Calculated properties

monoclinic HfO2 (space group P21/c), Sn on Hf's site next to interstitial O, charge +1, C1 symmetry by PBEsol at r2SCAN's lattice => bond length O-O (at the defect) 1.401 Å